Relaxed structures from a DFT study of a vacancy of O next to interstitial H in GeO2 (P3121)

They can include metastable forms, forms that only their symmetry keeps from distorting, and reference structures, such as a clean host or a free molecule. Many lattices were held, and may come from another functional. Learned potentials proposed many of the starting structures, and made any amorphous part.

A supercell with the defect (42 Ge, 1 H and 83 O atoms, charge -1), relaxed in r2SCAN:
126
Lattice="-2.4936 4.3191 -11.3491 12.4682 -4.3191 0 -9.9746 -8.6383 0" pbc="T T T"
Ge -3.583 -6.263 -11.347
Ge -1.094 -2.018 -11.342
Ge -6.107 -1.945 -11.344
Ge -3.615 2.42 -11.304
Ge 1.341 2.401 -11.327
Ge 1.528 -6.59 -11.189
O -9.273 -4.684 -10.917
O 3.216 -0.392 -10.865
O -4.22 -4.709 -10.846
O -1.694 -0.463 -10.814
O -6.742 -0.394 -10.839
O 0.822 -5.026 -10.708
O 8.341 -0.354 -10.646
O -3.771 -7.315 -9.954
O -1.232 -3.14 -10.005
O -6.279 -3.013 -9.961
O 3.69 -2.992 -9.979
O -3.772 1.268 -9.988
O 1.203 1.311 -9.952
Ge -10.402 -4.128 -9.592
Ge -5.245 -4.336 -9.468
Ge 4.702 -4.324 -9.464
Ge -2.727 -0.033 -9.465
Ge 2.234 -0.005 -9.461
Ge -0.219 -4.452 -9.434
Ge 7.236 0.062 -9.323
O -1.169 2.897 -9.178
O -6.272 -5.661 -8.975
O 3.643 -5.613 -8.956
O -3.769 -1.345 -8.96
O 1.206 -1.33 -8.951
O 6.199 -1.303 -8.944
O -1.282 -5.66 -8.771
H 0.028 -8.608 -8.505
O 0.511 -7.765 -8.512
O -9.233 -3.94 -8.258
O 0.781 -3.967 -8.06
O -4.276 -3.939 -8.057
O 5.713 -3.929 -8.079
O -1.75 0.398 -8.073
O 3.247 0.377 -8.076
O -1.888 -8.207 -7.838
Ge -1.076 1.974 -7.692
Ge -6.115 -6.7 -7.568
Ge 3.734 -6.732 -7.589
Ge -3.645 -2.39 -7.554
Ge 1.378 -2.405 -7.571
Ge 6.343 -2.38 -7.566
Ge -0.864 -6.757 -7.427
O -4.464 -6.936 -7.062
O 3.042 -2.618 -7.066
O 8 -2.636 -7.062
O 0.529 1.676 -7.066
O -7.09 -2.614 -7.02
O -1.988 -2.595 -7.038
O 0.512 -10.224 -6.367
O 2.709 -6.142 -6.309
O -6.964 -6.008 -6.196
O -4.533 -1.689 -6.213
O 0.538 -1.737 -6.18
O 5.523 -1.704 -6.167
O -1.912 -6.051 -6.109
Ge 1.006 -6.325 -5.819
Ge -8.62 -6.253 -5.688
Ge -3.575 -6.274 -5.694
Ge 6.285 -6.256 -5.686
Ge -1.119 -1.941 -5.659
Ge 3.859 -1.925 -5.675
Ge 8.886 -1.922 -5.724
O -1.705 -9.027 -5.153
O 3.199 -9.018 -5.226
O -4.217 -4.71 -5.196
O 5.667 -4.698 -5.181
O -1.695 -0.368 -5.151
O 3.213 -0.37 -5.209
O 0.778 -4.719 -5.077
O 1.04 -7.411 -4.384
O -8.76 -7.298 -4.281
O -3.793 -7.348 -4.308
O -6.271 -2.998 -4.291
O -1.308 -2.986 -4.262
O 8.773 -2.963 -4.316
O 3.698 -2.949 -4.257
Ge -2.738 -8.64 -3.787
Ge 2.173 -8.622 -3.848
Ge -5.21 -4.309 -3.812
Ge -0.273 -4.31 -3.753
Ge 4.711 -4.287 -3.765
Ge 9.774 -4.284 -3.763
Ge 2.251 0.019 -3.789
O 1.279 -10.02 -3.273
O -6.231 -5.634 -3.312
O 3.678 -5.608 -3.278
O 8.701 -5.588 -3.294
O 1.221 -1.301 -3.28
O 6.216 -1.329 -3.276
O -1.33 -5.605 -3.228
O 3.192 -8.227 -2.467
O -6.671 -8.249 -2.44
O -1.748 -8.25 -2.387
O -4.216 -3.896 -2.42
O 5.748 -3.928 -2.395
O 0.688 -3.894 -2.341
O 10.728 -3.924 -2.337
Ge -6.076 -6.685 -1.913
Ge -1.125 -6.698 -1.874
Ge 3.865 -6.713 -1.929
Ge 1.365 -2.352 -1.877
Ge 6.359 -2.371 -1.869
Ge -3.621 -2.334 -1.906
Ge 1.467 -11.029 -1.841
O -4.408 -6.92 -1.415
O 0.543 -6.943 -1.402
O 5.528 -6.939 -1.43
O 3.011 -2.642 -1.365
O 8.022 -2.614 -1.374
O -1.975 -2.527 -1.353
O 3.081 -11.386 -1.297
O -6.93 -5.992 -0.565
O -4.467 -10.349 -0.49
O 0.571 -10.337 -0.487
O 3.06 -6.104 -0.491
O -1.939 -6.042 -0.461
O 7.995 -5.996 -0.52
O 0.515 -1.642 -0.514
Ge 6.339 -6.259 -0.026
